Computed values

[Al(C$_5$H$_7$O$_2$)$_2$(H$_2$O)$_2$]⁺ in aqueous solution, octahedral, singlet, ligand bound by 4 carbonyl O; ligand, in any protonation state: acetylacetonate / B3LYP-D4/C-PCM with no outer waters / shortest bond length from Al to the ligand's carbonyl O: 1.850 Å / longest bond length from Al to the ligand's carbonyl O: 1.870 Å / Al–O$_w$ bond distance: 1.979 Å